bare non-crystalline InGaZnO4, C atom (bonded to 2 H, O and C; C-O 1.46 Å, C-C 1.51 Å) of intact adsorbed Si(OEt)4, coverage 0.86 × 10¹⁴ cm⁻² by r²SCAN+rVV10 (remark: one small patch, and a learned potential made the glass; at best metastable, as a reacted form is lower) -> d_C-H 1.09 Å, height relative to the topmost heavy atom of the surface before adsorption 1.2 Å
substitutional H on an O site in amorphous gallium zinc oxide (Ga/Zn = 1/2), Ga-bound H in charge state 0, bond length 1.60 Å, min. H···O separation 2.73 Å by r2SCAN (remark: a learned potential made the glass) -> Bader charge of the hydrogen atom -0.44 e
reaction AlCpI* → Al(Cp)* + I* on Al/Rh-terminated RhAl(110) by harmonic transition-state theory on rev-vdW-DF2 (remark: this method missed its lab check on barriers; the barrier may be far too high, as the path may not begin at the reactant's lowest pose) -> log10 of the forward rate constant in s⁻¹ at 200 °C 8.6, log10 of the forward rate constant in s⁻¹ at 300 °C 9.5, log10 of the forward rate constant in s⁻¹ at 400 °C 10.2, common logarithm of the rate constant of the back reaction in s⁻¹ per site, at 300 °C and unit coverages 3.2
Ge(110) surface with all other surface sites capped by H, reaction CH3* + H* → CH4(g) (recombinative desorption) at two bonded surface atoms (Ge-CH3 and Sn-H), cell cross-section 1.36 nm² parallel to the surface by rev-vdW-DF2//r²SCAN+rVV10 (remark: r2SCAN+rVV10 missed its lab check on barriers; a higher saddle may lie on the way; the surface rearranged as it relaxed) -> barrier height 1.84 eV, reverse reaction barrier relative to the adsorbed product state 1.81 eV
monoclinic hafnium oxide, nearest-neighbor Zr_Hf–H_i pair, total magnetic moment 1 μB for q = 0 and 0 μB for q = -1, metastable configuration at q = 0 by DD-r²SCAN (remark: one charge is never the lowest (negative U); such values missed their lab check) -> FWHM at 0 K of the luminescence from electron capture by a centre of charge 0 0.64 eV
hydroxylated wurtzite ZnO(0001), with 5.6 bridging OH per nm², O atom (bonded to H and C, and to Zn of the surface; accepting an H bond from O, donating an H bond to O) of intact adsorbed EtOH, coverage 0.92 per nm² by PBEsol ΔSCF on r²SCAN+rVV10 geometries (remark: not checked against measurements; the slab has an unscreened polarization field; at best metastable, as a reacted form is lower; a bond of the surface opens) -> core-level O 1s binding-energy shift (relative to O bonded to H and C in gaseous EtOH) -3.20 eV
m-zirconia, Cu_Zr defect, charge -2, spin 1/2, about C1 symmetry, nucleus: O with 1 Cu at 1.91 Å and 2 Zr at 1.99 to 2.11 Å, 1.91 Å from the atom with the most spin by r²SCAN on HSE06 geometries (remark: in a test radical the isotropic part was over 25% off the all-electron value) -> isotropic ¹⁷O HFCC -45.7 MHz, b(¹⁷O) in A∥ = a + 2b -12.3 MHz
Si(100)-2×1 surface saturated with H–Si–Si–NH2 dimers, all oriented the same way within a row, surface Si atom (bonded to N and 2 Si, and to O of the adsorbate; 1.5 Å below the adsorbate-free surface's top heavy atom) beside reacted H2O2 (split into H2O (with no bond to the surface) and O (on Si)), coverage 0.85 × 10¹⁴ cm⁻² by PBEsol ΔSCF on r²SCAN+rVV10 geometries (remark: other products may be lower) -> Si 2p3/2 core-electron binding energy (CEBE) from the adsorbate-free substrate's vacuum level on a scale anchored to one measured line 104.70 eV, Si 2p3/2 BE shift from the substrate signal 1.31 eV
hexagonal lanthanum oxide, nearest-neighbor V_O–H_i pair, charge -2, spin 3/2, on the O site with 4 La at a mean 2.39 Å, about C3v symmetry, nucleus: La with 7 O at 2.35 to 2.86 Å and 1 H at 2.44 Å, 6.07 Å from the atom with the most spin by r²SCAN on HSE06 geometries (remark: the ground state is unsure) -> site spin magnetisation (Voronoi-cell integration) 0.018 electrons
the aqueous cleavage of the Si-Si bond of SiH2-SiH2 in the ring SiH2(SiH2)3 (a cluster model of amorphous silicon) by F⁻, 3 further explicit waters, etchant at 1 mol/L, associative path by DLPNO-CCSD(T)/CBS//B3LYP-D4 plus ωB97M-V/SMD solvation (remark: this method missed its lab check; the change with temperature is unreliable) -> per-bond log10 TST rate (rate in s⁻¹) for 1 M etchant at T = 80 °C 2.4
gas-phase reaction B(SiH3)3 → B(SiH3)2 + SiH3 by a collision-limit estimate on CCSD(T)//PBE0-D3(BJ) (remark: not checked against measurements) -> maximum possible log10 k∞ at 200 °C, k∞ in s⁻¹ -19.2, maximum possible log10 k∞ at 300 °C, k∞ in s⁻¹ -12.7, maximum possible log10 k∞ at 400 °C, k∞ in s⁻¹ -8.2
amorphous SiO2 with 4.1 OH per nm², tetrakis(dimethylamido)hafnium adsorbed on a full inhibitor layer of bis(dimethylamino)dimethylsilane (bound by SiMe2(NMe2)2 + H* → SiC4H12N* + C2H7N; 2.1 per nm²), less one molecule per cell,, 1.45 nm² cell by transition-state theory on r²SCAN+rVV10 (remark: not checked against measurements; one patch of a glass that a learned potential made; the reference layer relaxed to a lower form; the slab has a lower form; with estimated vibrations) -> Ea(molecular desorption, 250 °C) in the Arrhenius rate law 0.65 eV, log10 of the attempt frequency for molecular desorption in s⁻¹ at 250 °C 19.1, base-10 logarithm of the rate constant for desorption of the intact molecule in s⁻¹ at 150 °C 11.4, base-10 logarithm of the rate constant for desorption of the intact molecule in s⁻¹ at 250 °C 12.9